monoclinic Ti2Hf5C7 (space group C2/m, monoclinic) by SG4 → electronic DOS in a window of about ±0.4 eV centered on the Fermi energy 0.158 states/eV per atom
cubic CuFeHf2 (space group Fm-3m, cubic), (110) face, 4.5 Å film by r2SCAN+rVV10 (remark: doubtful: it includes the strain energy of another functional's geometry) → γ_surf 2.14 J/m2
trigonal ordered In0.875Al0.125N (space group P3m1, trigonal), O_i^{×} center, 48-atom cell by r²SCAN → largest host-atom relaxation distance 0.682 angstrom
InGaAlP3 (space group Cmc21), (110) surface, 7.7 Å film by SevenNet-l3i5 (machine-learned potential) → γ_surf 0.65 J/m2
monoclinic Zr7C3N4 (space group Cm, monoclinic), Vac_Zr^{×} center (site 1 of 7), 42-atom cell, from the pure elements by r2SCAN+D3(BJ) (remark: doubtful: it includes the strain energy of another functional's geometry) → E_f 6.33 eV
monoclinic Cu2Li2TeO6 (space group C2/m, monoclinic), Cu_Li^{×} center, 33-atom cell by r2SCAN+D3(BJ)-ATM → calculated max. energy gap near EF 0.528 eV, calculated energy separation between the highest filled and lowest empty states 0.098 eV
orthorhombic gallium orthovanadate (GaVO4) (space group Pnc2, orthorhombic), Si_Ga center, 12.5% Si by GGA-PBEsol → cell spin magnetic moment 1 μ_B, highest spin magnetic moment among all atomic sites 0.137 μ_B
Hf2ZnC, (10-10) film, about 8 Å thick (on the ordered crystal's own axes), with Sn for the outermost Zn by LDA (remark: doubtful) → electronic DOS in a window of about ±0.2 eV centered on the Fermi energy 0.542 states/eV per atom
AuAg14Bi (space group Amm2), neutral Bi-on-Ag antisite (site 5 of 7), 32-atom cell, from the pure elements by HSE (remark: doubtful: it includes the strain energy of another functional's geometry) → E_f 0.24 eV
orthorhombic Al2Mo (space group Cmcm, orthorhombic), (001) face, 11.0 Å film by r²SCAN → avg. NN distance rNN 2.599 angstrom, distance between the top and bottom atomic planes of the slab 9.304 angstrom, shortest nearest-neighbor distance 2.580 angstrom
monoclinic ordered In0.75Ga0.25P0.5Sb0.5 (space group Pm, monoclinic), Vac_In^{×} center (site 1 of 3), 32-atom cell, from the pure elements by mBEEF (remark: doubtful: it includes the strain energy of another functional's geometry) → E_f 1.88 eV
monoclinic SnTi2NbS8 (space group C2, monoclinic), In_Ti center (site 1 of 2), 1 in 8 by r2SCAN+D3(BJ) → electronic DOS in a window of about ±0.4 eV centered on the Fermi energy 0.259 states/eV per atom
tetragonal MnVZr2Ge2 (space group P-4m2, tetragonal), (001) face, 7.1 Å film by GGA-PBEsol → magnetic moment per atom 0.18 μ_B/atom
TiFe2Al5 (space group I4/mmm) by r²SCAN → formation enthalpy -0.33 eV/atom
rhombohedral nickel subselenide, (0001) face, 4.7 Å film by PBEsol+DMFT → largest long-lived d-shell local moment in the paramagnetic state 0.317 μ_B, max. instantaneous d moment 1.054 μ_B, quasiparticle mass enhancement 1.993
VNb3Te8, Sb_Te center (next to 2 Nb and 1 V) in a sheet, 4.17% Sb by BEEF-vdW (remark: not the ground state; doubtful: the cells may differ in a second way, such as a distortion that only some of them made, so their differences needn't come from the stated change) → electronic DOS in a window of about ±0.4 eV centered on the Fermi energy 0.557 states/eV per atom, spin polarization around the Fermi energy 13.54 %, cell spin magnetic moment 6.485 μ_B, highest spin magnetic moment among all atomic sites 1.828 μ_B